Computed values

formula, space group, theory, result
Hf4Ru2In5, "P2/m, #10", r2SCAN, "energy width ΔE of the hyperbolic window 0.00 eV; mean ε2 over 800–2500 nm (interband only, no Drude term) 39"
YHfAl, "P4/nmm, #129", r2SCAN, average Bader volume per Y atom 18.8 Å^3; average Bader volume per Hf atom 21.8 Å^3; average Bader volume per Al atom 33.1 Å^3
CuCrTe4, "P2/m, #10", r2SCAN+rVV10, magnetic moment per atom 0.0 μB/atom
Na2CeSnSe4, "P2/m, #10", r2SCAN+rVV10, N(EF) with SOC 0.92 per eV per atom
NaMnTiS3, P-1, r2SCAN, density of states effective mass for electrons 2.3 m₀; 300 K effective density of conduction-band states NC 8.6e+19 cm^-3; energy offset of the next same-spin conduction band 0.15 eV; energy distance to the bottom of the conduction band of opposite spin 0.01 eV; hole mass 6.7 m₀; density-of-states mass md* for holes 5.9 m₀
K3NaSi4, P21/c, r2SCAN, formation energy per atom -0.1 eV/atom
CeAl2AmO6, Imm2, r2SCAN+U, average Bader charge of Ce 2.17 e; average Bader charge of Al 2.60 e; average Bader charge of Am 2.04 e; average Bader charge of O -1.57 e
LiNiH3, Pm-3m, r2SCAN, small-sphere absorption in water over the 400–700 nm range 47 μm²/μm³; small-sphere absorption in water over the 700–1350 nm range 7.9 μm²/μm³
C2H5ClN6PbS, P21/c, r2SCAN + SOC, valence-band spin splitting 0.00 meV; valence-band spin-splitting strength αv 0.00 eV Å; conduction band spin-splitting energy 0.00 meV; spin-splitting strength α in the conduction band 0.00 eV Å
CaZrCl6, P-31c, r2SCAN+rVV10, volume 26 A^3/atom
La4CuAu2Sb8, "I-42m, #121", r2SCAN+rVV10, wavelength of the reflectance dip 700 nm; reflectance at the dip 41 %
YNiCu2Zn, "Imm2, #44", r2SCAN, shear modulus 28.1 GPa; Young's modulus 77.6 GPa; Poisson's ratio σ 0.38; crystal density 7.21 g cm⁻³; bulk modulus B 109 GPa; A^U 0.60
RbBiMnF6, "P312, #149", r2SCAN+U, local magnetic moment on Mn 4.28 μB
Rb4MgU3O12, "Im-3m, #229", r2SCAN, electron band mass 50.00 m₀
Ti3Co4Sn, "P4/mmm, #123", r2SCAN, Drude plasma frequency 2.77 eV; r.m.s. Fermi speed 3.18 ×10⁵ m/s; ρ0 × λ 21.4 ×10⁻¹⁶ Ω m²; smallest intraband plasma frequency 2.59 eV; largest intraband plasma frequency 3.10 eV; ρ × λ (best axis) 16.7 ×10⁻¹⁶ Ω m²
K8I3BrCl4, "R-3m, #166", r2SCAN+rVV10, average Bader volume per K atom 22.1 Å^3; average Bader volume per I atom 57.9 Å^3; average Bader volume per Br atom 49.1 Å^3; average Bader volume per Cl atom 41.2 Å^3
Cs(NH3)2NH2, "C2221, #20", r2SCAN+rVV10, zz component of the Cs electric-field-gradient tensor in its principal axis system -8.22 ×10²¹ V/m²; EFG asymmetry parameter η at the Cs site 0.21; abs(CQ) for Cs 0.682 MHz; highest Cs NQR frequency 0.145 MHz
rocksalt samarium bismuthide, -, r2SCAN+rVV10, real dielectric function ε1(633 nm) 8.9; dielectric loss factor ε″ at 633 nm wavelength 12
BiIrO4, "P21/c, #14", r2SCAN, PDOS(EF) of bismuth 6s orbitals per eV per atom of Bi 0.090; PDOS(EF) of bismuth 6p orbitals per eV per atom of Bi 0.064; PDOS(EF) of iridium 5d orbitals per eV per atom of Ir 1.21; PDOS(EF) of oxygen 2p orbitals per eV per atom of O 0.30
BaYAgS3, "P21/m, #11", r2SCAN+rVV10, centre of gravity of the occupied S 3p states with respect to the top of the valence band -2.35 eV
TiCo6Sn6, "P6/mmm, #191", r2SCAN, average Bader volume per Ti atom 12.5 Å^3; average Bader volume per Co atom 13.0 Å^3; average Bader volume per Sn atom 19.6 Å^3
AgSnTe3, "C2/m, #12", r2SCAN+rVV10, real dielectric function ε1(633 nm) 2.6; dielectric loss factor ε″ at 633 nm wavelength 15
C20H18CdN2O10, "P-1, #2", r2SCAN+rVV10 shifted to the HSE06 gap, direct absorption edge (α = 1 μm⁻¹) 3.62 eV; theoretical onset–gap separation (E_onset − E_gap) 0.54 eV; direct absorption edge (α = 10 μm⁻¹) 4.57 eV; coefficient of direct absorption for 589 nm light 0.00 per μm; ideal solar conversion efficiency of a 0.5 micron thick PV cell without phonon-assisted absorption 1.3 %
Sc6Sn2O, "P-3m1, #164", r2SCAN, average Bader volume per Sc atom 14.7 Å^3; average Bader volume per Sn atom 39.4 Å^3; average Bader volume per O atom 12.4 Å^3